First-principles data

* RbAlTe2 (space group I4/mcm): DFT (LDA) hole mass (harmonic mean over directions) 0.635 m_e
* BaLa2Pt (space group R3m): DFT-HSE06 (remark: without LO-TO splitting) top optical phonon 127 cm-1
* YNi2Al (space group P6_3/mmc), on the lattice of ScNi2Al: rev-vdW-DF2 density of states within about 0.2 eV of the Fermi level 0.556 states/eV per atom
* In2SnS5 (space group P1), on the lattice of In2SnSe5: WC calculated band gap 1.41 eV